Formula	Space group	Method	G-modulus [GPa]	E-modulus [GPa]	expt.
K2Ba3Mg2H12	R-3m, No. 166	r²SCAN	18	44	-
Co2HfSi	Cmcm, No. 63	r²SCAN	115	283	-
yttrium metaborate (YB3O6)	P2_1/c, No. 14	r²SCAN+rVV10	60	158	-
NaCa3GeSe3	P-42m, No. 111	r²SCAN	23	58	-
Mg4Ag11Be	P4mm, No. 99	r²SCAN	21	59	-
Cs7InAs8S16	P1, No. 1	r²SCAN+rVV10	10	24	-
Nb4Mn3Fe	Im-3m, No. 229	r²SCAN	93	245	-
CdGa4O7	C2/c, No. 15	r²SCAN	38	105	-
Ti4Au4C3	P4/mmm, No. 123	r²SCAN	74	195	-
ordered W0.6Mo0.4O3	P2_1/m, No. 11	r²SCAN+rVV10	56	133	-
titania (TiO2)	C2/m, No. 12	r²SCAN+U	65	174	TiO2 (phase not stated): shear modulus = 112 GPa (298 K, isotropic average from single-crystal elastic constants), Young's modulus = 284.2 GPa (ceramic, pore-free)
NiGaGe	R-3m, No. 166	r²SCAN	38	104	-
YMnGe	P4/nmm, No. 129	r²SCAN	63	152	-
Zr3Os3BP2	P-62m	GGA-PBEsol	126	324	-
NaTa4Bi	P4/nmm, No. 129	r²SCAN	28	72	-
α-RhBi2	-	r²SCAN+rVV10	46	119	-
ZrPt2	Pnma	r²SCAN	71	192	-
Sc2Ti2O5Se2	I4/mmm, No. 139	r²SCAN	39	91	-
ZnGe(BO3)2	R-3, No. 148	r²SCAN	91	235	-
Cu3As	I-43d	r²SCAN	42	112	-
thorium dinitride (ThN2)	C2/m, No. 12	r²SCAN	64	167	-
CsSc8Al2N3Te2	P4/mmm	r²SCAN	44	105	-
LaNi2Si2	I4/mmm, No. 139	r²SCAN	64	164	-
Nb3Ir5	I4/mmm	r²SCAN	172	434	-
monoclinic nickel diphosphide	-	r²SCAN+rVV10	77	192	-
Co7Ge2	C2/m, No. 12	r²SCAN	57	156	-
NaMg4Al	P-6m2, No. 187	r²SCAN+rVV10	13.7	36.2	-
Y3TaN4	C2/m, No. 12	r²SCAN	148	359	-
CsRh16Al12As4	P4/mmm, No. 123	r²SCAN	43	102	-
NaCaNd3GeS4	Cm, No. 8	r²SCAN	40	99	-
CaRh3Zn2	P6/mmm, No. 191	GGA-PBEsol	56	148	-
Li2MnHfO4	P41	r²SCAN+U	49	123	-